Computed values

## triclinic HfZrO4(001) deposited on Mo(100)
r²SCAN+rVV10 results
remark: an idealized interface; this method failed its lab check
static (relaxed-ion) inverse interfacial capacitance: -0.8 m²/F
interface contribution to EOT (relaxed ions): -0.3 Å

## P4bm Ba2TiSi2O8(100) on R-3c Ga2O3(0001)
r²SCAN+rVV10 results
work of separation W_sep: 1.22 J m⁻²
shortest nearest-neighbour distance across the interface: 1.83 Å
interface dipole: -0.74 eV